β-NiH(001) slab, 9.3 Å film | PBE | theoretical band gap: 0.00 eV
ZnI2 in P42/nmc, sheet, 3 layers | LDA | theoretical band gap: 2.40 eV; vs experiment: bulk ZnI2 (I41/acd): band gap 4.75 eV
hcp Fe(0001) slab, 7.6 Å film | PBEsol (remark: doubtful) | theoretical band gap: 0.00 eV; vs experiment: bulk Fe (Im-3m): band gap 0 eV (a metal, no gap)
K2PtSi2(11-20) slab in P-3m1, 5.7 Å film | revPBE (remark: doubtful: the cells may differ in a second way, such as a distortion that only some of them made, so their differences needn't come from the stated change) | theoretical band gap: 0.41 eV